formula & space group & system & functional & remark & result \\
\hline
Ag₂Mo & Cmcm & - & PBEsol+DMFT & - & largest lasting moment of a d shell in the paramagnet 0.420 μB; largest instantaneous moment of a d shell 1.918 μB; mass enhancement of the quasiparticles 1.301 \\
CuAu2Sb & Pmmm & - & r2SCAN-L & doubtful & density of states within about 0.2 eV of the Fermi level 0.383 states/eV per atom; mean Fermi velocity 9.483 10⁵ m/s \\
Ni₄CoFe₅ & Cmmm & - & SevenNet-l3i5 (machine-learned potential) & - & volume 11.3 Å³ per atom \\
CdAu₂SiS₂Se₂ & C2 & - & DFT (r2SCAN) & doubtful & hole mass (harmonic mean over directions) 0.913 m_e \\
InLaS₂ & R-3m & pressure: 1 GPa & TM & - & hole mass (harmonic mean over directions) 0.367 m_e \\
CrV₂C₆ & P6/mmm & with the lattice vectors of V₂CrB₆ & r2SCAN+SOC & - & net moment 0.57 μB per atom \\
Ta2W6NbCo & Amm2 & - & DFT (r2SCAN) & - & density of states within about 0.2 eV of the Fermi level 0.494 states/eV per atom; spin polarisation near the Fermi level 10.47 %; largest spin moment on one atom 1.799 μB \\
AgKO₂ & Pmmm & - & GW (G0W0 from r2SCAN) & - & theoretical smallest direct gap 3.146 eV \\